DFT results

Crystal, System, Theory, Remark, Result
Cu5 cluster on Ir(111), "most stable configuration found, no reaction with the surface", DFT-PBEsol, the same calculation in r2SCAN+rVV10 missed its lab check, binding energy per atom against isolated adatoms (positive if bound) 0.28 eV; energy to detach one atom as an isolated adatom 0.45 eV; energy per atom relative to the bulk metal 0.21 eV; binding energy per atom against free atoms (positive if bound) 3.86 eV; energy to split into adsorbed clusters of 3 and 2 atoms 0.62 eV
amorphous SiO2 with 4.1 OH per nm², "H2 adsorbed on a full inhibitor layer of acetic acid (bound by AcOH + OH* → C2H3O2* + H2O; 3.4 per nm²), 1.45 nm² cell", optB88-vdW//r²SCAN+rVV10, r2SCAN+rVV10 missed its lab check on layers' densities and losses; one patch of a glass that a learned potential made; the slab has a lower form, molecular adsorption energy (negative if bound) -0.16 eV